DFT results

Compound, Symmetry, Case, Method, Remark, Result
C-type Dy₂O₃, -, lithium interstitial defect, DD-RSH-CAM, a lower state may be missing; the carriers may be the host's own; this method missed its lab check on levels, zero-phonon line energy E_ZPL for capture of a hole by the defect with charge 0 5.92 eV; relaxation energy for hole capture in charge state 0 1.21 eV; average vibrational quantum for hole capture by a center of charge 0 49 meV; lower limit on the Huang–Rhys factor for hole capture by a center of charge 0 24.7; classical barrier for nonradiative hole capture in charge state 0 4.58 eV; photoluminescence peak energy for radiative recombination of a valence-band hole with the defect in charge state 0 4.71 eV
3C-SiC, "F-43m, No. 216", substitutional gallium impurity at the carbon site, HSE, not checked against measurements, zero-phonon line energy E_ZPL for capture of a hole by the defect with charge -1 1.65 eV; relaxation energy for hole capture in charge state -1 0.35 eV; average vibrational quantum for hole capture by a center of charge -1 80 meV; lower limit on the Huang–Rhys factor for hole capture by a center of charge -1 4.3; classical barrier for nonradiative hole capture in charge state -1 1.21 eV; photoluminescence peak energy for radiative recombination of a valence-band hole with the defect in charge state -1 1.30 eV
tetragonal rutile SnO₂, -, substitutional yttrium impurity at the tin site, r2SCAN with HSE06 band edges + a polaron self-interaction correction, this method missed its lab check on levels, zero-phonon line energy E_ZPL for capture of an electron by the defect with charge 0 1.98 eV; E_rel (e⁻ capture at q = 0) 1.06 eV; avg. phonon energy (e⁻ capture at q = 0) 50 meV; lower bound on the HR factor for electron capture at charge 0 21.2; classical barrier for nonradiative electron capture in the 0 charge state 0.20 eV; photoluminescence linewidth at 300 K for recombination of a conduction-band electron with the defect in charge state 0 0.63 eV
rutile MgF₂, -, substitutional boron impurity at the magnesium site, HSE, this method missed its lab check on levels, zero-phonon line energy E_ZPL for capture of a hole by the defect with charge 0 7.70 eV; relaxation energy for hole capture in charge state 0 3.75 eV; average vibrational quantum for hole capture by a center of charge 0 63 meV; lower limit on the Huang–Rhys factor for hole capture by a center of charge 0 59.3; classical barrier for nonradiative hole capture in charge state 0 1.04 eV; photoluminescence peak energy for radiative recombination of a valence-band hole with the defect in charge state 0 3.95 eV
YAG (Al₅Y₃O₁₂), -, nitrogen interstitial defect, r2SCAN with HSE06 band edges, a lower state may be missing, zero-phonon line energy E_ZPL for capture of a hole by the defect with charge -1 3.41 eV; relaxation energy for hole capture in charge state -1 1.34 eV; average vibrational quantum for hole capture by a center of charge -1 71 meV; lower limit on the Huang–Rhys factor for hole capture by a center of charge -1 19.0; classical barrier for nonradiative hole capture in charge state -1 0.79 eV; FWHM at 300 K of the luminescence from hole capture by a centre of charge -1 0.78 eV
wurtzite GaN, "P6₃mc, No. 186", substitutional ruthenium impurity at the gallium site, HSE, a lower state may be missing, zero-phonon line energy E_ZPL for capture of a hole by the defect with charge 0 2.46 eV; relaxation energy for hole capture in charge state 0 0.62 eV; average vibrational quantum for hole capture by a center of charge 0 74 meV; lower limit on the Huang–Rhys factor for hole capture by a center of charge 0 8.3; classical barrier for nonradiative hole capture in charge state 0 1.38 eV; photoluminescence peak energy for radiative recombination of a valence-band hole with the defect in charge state 0 1.85 eV
FeSi-type RuSi, "P2₁3, No. 198", zinc interstitial defect, HSE, an unsure finite-size correction; a lower state may be missing; a less sure level; a charge may not be stable; this method missed its lab check on levels, zero-phonon line energy E_ZPL for capture of an electron by the defect with charge +2 0.38 eV; E_rel (e⁻ capture at q = +2) 0.08 eV; avg. phonon energy (e⁻ capture at q = +2) 33 meV; lower bound on the HR factor for electron capture at charge +2 2.6; classical barrier for nonradiative electron capture in the +2 charge state 0.26 eV; peak emission energy Eem for electron capture at charge +2 (if radiative) 0.29 eV
wurtzite CdSe, "P6₃mc, No. 186", molybdenum interstitial defect, r2SCAN+rVV10 with HSE06 band edges, a lower state may be missing; an unsure finite-size correction, zero-phonon line energy E_ZPL for capture of a hole by the defect with charge +2 0.84 eV; relaxation energy for hole capture in charge state +2 0.72 eV; average vibrational quantum for hole capture by a center of charge +2 14 meV; lower limit on the Huang–Rhys factor for hole capture by a center of charge +2 52.6; classical barrier for nonradiative hole capture in charge state +2 0.01 eV
BN, "F-43m, No. 216", substitutional chlorine impurity at the nitrogen site, HSE, -, zero-phonon line energy E_ZPL for capture of a hole by the defect with charge +1 4.51 eV; relaxation energy for hole capture in charge state +1 1.01 eV; average vibrational quantum for hole capture by a center of charge +1 107 meV; lower limit on the Huang–Rhys factor for hole capture by a center of charge +1 9.4; classical barrier for nonradiative hole capture in charge state +1 3.05 eV; photoluminescence peak energy for radiative recombination of a valence-band hole with the defect in charge state +1 3.50 eV
zinc-blende GaP, "F-43m, No. 216", substitutional silicon impurity at the phosphorus site, HSE, not checked against measurements, zero-phonon line energy E_ZPL for capture of an electron by the defect with charge 0 1.93 eV; E_rel (e⁻ capture at q = 0) 0.20 eV; avg. phonon energy (e⁻ capture at q = 0) 37 meV; lower bound on the HR factor for electron capture at charge 0 5.3; classical barrier for nonradiative electron capture in the 0 charge state 3.83 eV; peak emission energy Eem for electron capture at charge 0 (if radiative) 1.74 eV
periclase (MgO), -, nickel interstitial defect, r2SCAN with HSE06 band edges, a lower state may be missing, zero-phonon line energy E_ZPL for capture of a hole by the defect with charge 0 4.04 eV; relaxation energy for hole capture in charge state 0 1.54 eV; average vibrational quantum for hole capture by a center of charge 0 63 meV; lower limit on the Huang–Rhys factor for hole capture by a center of charge 0 24.3; classical barrier for nonradiative hole capture in charge state 0 1.01 eV; FWHM at 300 K of the luminescence from hole capture by a centre of charge 0 0.80 eV
GeAsSe, Pnna, interstitial N, HSE, a lower state may be missing; this method missed its lab check on levels, zero-phonon line energy E_ZPL for capture of a hole by the defect with charge -1 1.59 eV; relaxation energy for hole capture in charge state -1 0.28 eV; average vibrational quantum for hole capture by a center of charge -1 17 meV; lower limit on the Huang–Rhys factor for hole capture by a center of charge -1 16.4; classical barrier for nonradiative hole capture in charge state -1 1.55 eV; photoluminescence peak energy for radiative recombination of a valence-band hole with the defect in charge state -1 1.31 eV
tetragonal TiPbO₃, "P4mm, No. 99", substitutional gallium impurity at the lead site, r2SCAN with HSE06 band edges, this method missed its lab check on levels, zero-phonon line energy E_ZPL for capture of a hole by the defect with charge -1 2.03 eV; relaxation energy for hole capture in charge state -1 1.53 eV; average vibrational quantum for hole capture by a center of charge -1 32 meV; lower limit on the Huang–Rhys factor for hole capture by a center of charge -1 48.3; classical barrier for nonradiative hole capture in charge state -1 0.04 eV
alpha-quartz SiO2, P3221, Ga on Si's site, HSE, a lower state may be missing; not checked against measurements, zero-phonon line energy E_ZPL for capture of an electron by the defect with charge 0 6.41 eV; E_rel (e⁻ capture at q = 0) 1.57 eV; avg. phonon energy (e⁻ capture at q = 0) 83 meV; lower bound on the HR factor for electron capture at charge 0 18.9; classical barrier for nonradiative electron capture in the 0 charge state 3.75 eV; peak emission energy Eem for electron capture at charge 0 (if radiative) 4.85 eV
Al₇GaN₈, "Cm, No. 8", "substitutional beryllium impurity at the aluminum site, an ordered alloy, on the 4b site with 4 N neighbours at a mean 1.89 Å", HSE, not checked against measurements, zero-phonon line energy E_ZPL for capture of an electron by the defect with charge 0 4.29 eV; E_rel (e⁻ capture at q = 0) 1.19 eV; avg. phonon energy (e⁻ capture at q = 0) 63 meV; lower bound on the HR factor for electron capture at charge 0 19.0; classical barrier for nonradiative electron capture in the 0 charge state 2.02 eV; peak emission energy Eem for electron capture at charge 0 (if radiative) 3.10 eV
rutile GeO2, P42/mnm, interstitial F, r2SCAN with HSE06 band edges, a lower state may be missing, zero-phonon line energy E_ZPL for capture of a hole by the defect with charge -1 2.04 eV; relaxation energy for hole capture in charge state -1 1.31 eV; average vibrational quantum for hole capture by a center of charge -1 21 meV; lower limit on the Huang–Rhys factor for hole capture by a center of charge -1 61.5; classical barrier for nonradiative hole capture in charge state -1 0.10 eV; FWHM at 300 K of the luminescence from hole capture by a centre of charge -1 0.63 eV
monoclinic HfO₂, "P2₁/c, No. 14", substitutional cobalt impurity at the hafnium site, HSE, this method missed its lab check on levels, zero-phonon line energy E_ZPL for capture of an electron by the defect with charge -1 3.53 eV; E_rel (e⁻ capture at q = -1) 0.97 eV; avg. phonon energy (e⁻ capture at q = -1) 74 meV; lower bound on the HR factor for electron capture at charge -1 13.1; classical barrier for nonradiative electron capture in the -1 charge state 1.68 eV; peak emission energy Eem for electron capture at charge -1 (if radiative) 2.56 eV
Al₂MgO₄ spinel, "Fd-3m, No. 227", substitutional gallium impurity at the magnesium site, HSE, a lower state may be missing; a charge may not be stable; this method missed its lab check on levels, zero-phonon line energy E_ZPL for capture of a hole by the defect with charge 0 6.51 eV; relaxation energy for hole capture in charge state 0 1.60 eV; average vibrational quantum for hole capture by a center of charge 0 81 meV; lower limit on the Huang–Rhys factor for hole capture by a center of charge 0 19.7; classical barrier for nonradiative hole capture in charge state 0 3.76 eV; photoluminescence peak energy for radiative recombination of a valence-band hole with the defect in charge state 0 4.91 eV
cuprite Cu₂O, -, substitutional tantalum impurity at the copper site, r2SCAN with HSE06 band edges, an unsure finite-size correction, zero-phonon line energy E_ZPL for capture of an electron by the defect with charge +3 1.25 eV; E_rel (e⁻ capture at q = +3) 0.01 eV; photoluminescence linewidth at 300 K for recombination of a conduction-band electron with the defect in charge state +3 0.05 eV
Si2ON2, Cmc21, Bi on Si's site, r2SCAN with HSE06 band edges + a polaron self-interaction correction, a charge may not be stable; this method missed its lab check on levels, zero-phonon line energy E_ZPL for capture of an electron by the defect with charge 0 3.85 eV; E_rel (e⁻ capture at q = 0) 1.09 eV; avg. phonon energy (e⁻ capture at q = 0) 76 meV; classical barrier for nonradiative electron capture in the 0 charge state 1.73 eV; photoluminescence linewidth at 300 K for recombination of a conduction-band electron with the defect in charge state 0 0.72 eV
zinc-blende InP, F-43m, Ta on In's site, HSE, -, zero-phonon line energy E_ZPL for capture of a hole by the defect with charge 0 0.92 eV; relaxation energy for hole capture in charge state 0 0.12 eV; photoluminescence peak energy for radiative recombination of a valence-band hole with the defect in charge state 0 0.80 eV; FWHM at 300 K of the luminescence from hole capture by a centre of charge 0 0.18 eV
GeSi₃, "P-4m2, No. 115", "substitutional silver impurity at the germanium site, an ordered alloy", HSE, this method missed its lab check on levels, zero-phonon line energy E_ZPL for capture of a hole by the defect with charge -1 0.56 eV; relaxation energy for hole capture in charge state -1 0.13 eV; average vibrational quantum for hole capture by a center of charge -1 31 meV; lower limit on the Huang–Rhys factor for hole capture by a center of charge -1 4.2; classical barrier for nonradiative hole capture in charge state -1 0.36 eV; photoluminescence peak energy for radiative recombination of a valence-band hole with the defect in charge state -1 0.43 eV
In3AlAs4, P-43m, "Sb on In's site, an ordered alloy", HSE, -, zero-phonon line energy E_ZPL for capture of a hole by the defect with charge +1 0.73 eV; relaxation energy for hole capture in charge state +1 0.20 eV; average vibrational quantum for hole capture by a center of charge +1 26 meV; lower limit on the Huang–Rhys factor for hole capture by a center of charge +1 7.8; classical barrier for nonradiative hole capture in charge state +1 0.35 eV; photoluminescence peak energy for radiative recombination of a valence-band hole with the defect in charge state +1 0.53 eV
ferroelectric orthorhombic ZrO₂, -, potassium interstitial defect, DD-RSH-CAM, a lower state may be missing; the carriers may be the host's own; this method missed its lab check on levels, zero-phonon line energy E_ZPL for capture of a hole by the defect with charge 0 5.20 eV; relaxation energy for hole capture in charge state 0 1.24 eV; average vibrational quantum for hole capture by a center of charge 0 62 meV; lower limit on the Huang–Rhys factor for hole capture by a center of charge 0 20.1; classical barrier for nonradiative hole capture in charge state 0 3.14 eV; photoluminescence peak energy for radiative recombination of a valence-band hole with the defect in charge state 0 3.95 eV
rhombohedral TiBaO₃, -, hydrogen interstitial defect, HSE, a lower state may be missing; not checked against measurements, zero-phonon line energy E_ZPL for capture of a hole by the defect with charge 0 3.54 eV; relaxation energy for hole capture in charge state 0 0.82 eV; average vibrational quantum for hole capture by a center of charge 0 80 meV; lower limit on the Huang–Rhys factor for hole capture by a center of charge 0 10.3; classical barrier for nonradiative hole capture in charge state 0 2.25 eV; photoluminescence peak energy for radiative recombination of a valence-band hole with the defect in charge state 0 2.72 eV
rhombohedral YOF, "R-3m, No. 166", titanium interstitial defect, r2SCAN with HSE06 band edges, a lower state may be missing; an unsure finite-size correction; a charge may not be stable, zero-phonon line energy E_ZPL for capture of an electron by the defect with charge +3 4.41 eV; E_rel (e⁻ capture at q = +3) 1.16 eV; avg. phonon energy (e⁻ capture at q = +3) 58 meV; lower bound on the HR factor for electron capture at charge +3 20.0; classical barrier for nonradiative electron capture in the +3 charge state 2.26 eV; photoluminescence linewidth at 300 K for recombination of a conduction-band electron with the defect in charge state +3 0.68 eV
wurtzite ZnO, P63mc, C on O's site, r2SCAN with HSE06 band edges, an unsure finite-size correction, zero-phonon line energy E_ZPL for capture of an electron by the defect with charge +3 1.28 eV; E_rel (e⁻ capture at q = +3) 1.05 eV; avg. phonon energy (e⁻ capture at q = +3) 40 meV; lower bound on the HR factor for electron capture at charge +3 26.1; classical barrier for nonradiative electron capture in the +3 charge state 0.01 eV
zinc-blende InAs, F-43m, Cr on In's site, r2SCAN+rVV10 with HSE06 band edges, this method missed its lab check on levels, zero-phonon line energy E_ZPL for capture of a hole by the defect with charge 0 0.24 eV; relaxation energy for hole capture in charge state 0 0.12 eV; average vibrational quantum for hole capture by a center of charge 0 18 meV; lower limit on the Huang–Rhys factor for hole capture by a center of charge 0 6.5; classical barrier for nonradiative hole capture in charge state 0 0.03 eV
alpha-GeSe, Pnma, interstitial Cr, HSE, a lower state may be missing; this method missed its lab check on levels, zero-phonon line energy E_ZPL for capture of an electron by the defect with charge +2 0.77 eV
2H-MoSe₂, -, substitutional carbon impurity at the molybdenum site, HSE, a charge may not be stable, zero-phonon line energy E_ZPL for capture of an electron by the defect with charge 0 1.06 eV; E_rel (e⁻ capture at q = 0) 0.16 eV; avg. phonon energy (e⁻ capture at q = 0) 18 meV; classical barrier for nonradiative electron capture in the 0 charge state 1.29 eV; peak emission energy Eem for electron capture at charge 0 (if radiative) 0.90 eV; photoluminescence linewidth at 300 K for recombination of a conduction-band electron with the defect in charge state 0 0.22 eV
2H-MoTe₂, -, substitutional silicon impurity at the molybdenum site, r2SCAN+rVV10 with HSE06 band edges, -, zero-phonon line energy E_ZPL for capture of a hole by the defect with charge -1 0.67 eV; relaxation energy for hole capture in charge state -1 0.08 eV; FWHM at 300 K of the luminescence from hole capture by a centre of charge -1 0.15 eV
HfSiO4, I41/amd, Cl on O's site, r2SCAN with HSE06 band edges, this method missed its lab check on levels, zero-phonon line energy E_ZPL for capture of a hole by the defect with charge -1 4.77 eV; relaxation energy for hole capture in charge state -1 1.65 eV; average vibrational quantum for hole capture by a center of charge -1 82 meV; lower limit on the Huang–Rhys factor for hole capture by a center of charge -1 20.0; classical barrier for nonradiative hole capture in charge state -1 1.48 eV; FWHM at 300 K of the luminescence from hole capture by a centre of charge -1 0.90 eV